* Nb3Rh3Pd2 (Pmmm, no. 47): r2SCAN reflectance (450 nm) 61 %, reflectance (550 nm) 65 %, reflectance (633 nm) 67 %, reflectance (650 nm) 67 %
* CrMo2Te6 (C2/m): r²SCAN+rVV10 quadrupole coupling size (Mo) 4.51 MHz, highest NQR line (Mo) 1.29 MHz
* Cu5AgZn6 (Cmmm, no. 65): r2SCAN states at the Fermi level 0.23 per eV per atom
* Tl2USnTe4 (P2/m, no. 10): r²SCAN+rVV10 energy above hull 2 meV/atom, cohesive energy 3.62 eV/atom, density 7.59 g/cm³
* Ir2B (Fdd2): r2SCAN states at the Fermi level 0.84 per eV per atom
* In2WO6 (Pnnm, no. 58): r2SCAN mean electron effective mass 0.98 electron masses
* V12WAl3 (Pmmm, no. 47): r2SCAN states at the Fermi level 1.19 per eV per atom
* ScAu3Zn2 (P-3m1, no. 164): r2SCAN unscreened plasma energy of free electrons 5.40 eV, least unscreened plasma energy over polarisations 4.32 eV, lowest plasmon 11.59 eV, plasmonic quality −ε1/ε2 at 633 nm 0.95, sunlight absorbed by an opaque piece 27 %, daylight through a 10 nm film 32 %
* LaMgPd4Zn2 (R-3m, no. 166): r2SCAN reflectance (450 nm) 47 %, reflectance (550 nm) 58 %, reflectance (633 nm) 68 %, reflectance (650 nm) 69 %
* C26H26Br2N4O2 (P-1): r²SCAN+SOC valence spin splitting 0.00 meV, valence spin splitting coefficient α 0.00 eV Å, conduction spin splitting 0.00 meV, conduction spin splitting coefficient α 0.00 eV Å
* C10H9F3N2O (P21, no. 4): r²SCAN+rVV10 formation energy -0.37 eV per atom
* Pd2Cu5Au (I4/mmm, no. 139): r2SCAN permittivity at 633 nm (ε1) -11, permittivity at 633 nm (ε2) 17
* AgNpO2(SeO3) (P-1, no. 2): r²SCAN+U net magnetic moment 0.25 μB per atom
* RbMo(SO4)2 (P-3): r²SCAN+U calculated least direct gap 4.57 eV
* MgSe2O6F2 (P-3, no. 147): r²SCAN+rVV10 energy above hull 74 meV/atom, cohesive energy 3.78 eV/atom, density 3.35 g/cm³
* CoNi2Sn4 (R-3m): r2SCAN nearest neighbours (Co–Ni) 2.44 Å, nearest neighbours (Ni–Sn) 2.58 Å, nearest neighbours (Co–Sn) 2.68 Å
* Na2ZnF5 (Immm, no. 71): r2SCAN formation energy -2.46 eV per atom
* MgSeO3 (Pnma, no. 62): r2SCAN distance to the next valence band 0.17 eV
* Cs3Ag2PuCl8 (C2/m, no. 12): HSE06 calculated band gap 3.49 eV
* A-site-ordered perovskite NdCu3Ru4O12: r²SCAN+U nearest neighbours (Cu–O) 1.97 Å, nearest neighbours (Ru–O) 2.00 Å, nearest neighbours (Nd–O) 2.62 Å
* BaPdAl3 (I4mm): r2SCAN quadrupole coupling size (Pd) 37.5 MHz, highest NQR line (Pd) 11.3 MHz
* KAs4O6(N3) (P6/mmm, no. 191): r²SCAN shifted to the HSE06 gap refractive index at 589 nm (across c) 1.87, refractive index at 589 nm (along c) 2.02
* La2ScRhPd2Sn3 (Amm2): r2SCAN plasma frequency 2.79 eV, rms Fermi velocity 3.98 ×10⁵ m/s, resistivity times mean free path 26.3 ×10⁻¹⁶ Ω m², lowest plasma frequency 2.34 eV, highest plasma frequency 3.31 eV, resistivity times mean free path along best axis 18.3 ×10⁻¹⁶ Ω m²
* Zr6IrN4 (Cmcm, no. 63): r2SCAN colour CIELAB (L*) 80, colour CIELAB (a*) 0.00, colour CIELAB (b*) 11, colour CIELAB (C*) 11
* BiAuBr6 (P-1, no. 2): r²SCAN+rVV10 mean Bader charge (Bi) 1.54 e, mean Bader charge (Au) 0.54 e, mean Bader charge (Br) -0.35 e
* Ni2SbTe (P-3m1), 121Sb Mössbauer spectrum: r²SCAN+rVV10 isomer shift against InSb (Sb) 0.16 mm/s, quadrupole coupling (Sb) -5.61 mm/s, field gradient Vzz (Sb) 12.8 ×10²¹ V/m², field gradient's asymmetry (Sb) 0.00
* Na3(CO3)2 (Pnnm, no. 58): r2SCAN plasma frequency 1.03 eV, rms Fermi velocity 1.01 ×10⁵ m/s, resistivity times mean free path 49.3 ×10⁻¹⁶ Ω m², lowest plasma frequency 0.18 eV, highest plasma frequency 1.48 eV, resistivity times mean free path along best axis 24.8 ×10⁻¹⁶ Ω m²
* Sc2IrO6 (P42/mnm, no. 136): r2SCAN shear modulus 77.3 GPa, Young's modulus 205 GPa, Poisson ratio 0.32, density 5.98 g/cm³, hydrostatic bulk modulus 193 GPa, universal anisotropy index 2.7
* Rb4K2BiAs (P-6m2, no. 187): r²SCAN+rVV10 field gradient Vzz (Bi) 12.8 ×10²¹ V/m², field gradient's asymmetry (Bi) 0.00, quadrupole coupling size (Bi) 130 MHz, highest NQR line (Bi) 21.7 MHz, field gradient Vzz (As) -0.22 ×10²¹ V/m², field gradient's asymmetry (As) 0.00
* Sr2Sb2O2Se3 (C2/m, no. 12): r²SCAN shifted to the HSE06 gap calculated onset above band gap 0.12 eV, onset of direct absorption at 10 per μm 2.00 eV, efficiency of an ideal solar cell 0.5 μm thick by direct absorption 28.4 %
* BaPd5In2 (Immm, no. 71): r2SCAN interband ε2 (3 eV) 9.5, interband ε2 (5 eV) 4.1
* Y3Pd3Zn (Cmcm, no. 63): r2SCAN interband ε2 (0.5 eV) 91, interband ε2 (0.75 eV) 59, interband ε2 (1 eV) 41, interband ε2 (1.25 eV) 28, interband ε2 (1.5 eV) 20, interband ε2 (2 eV) 12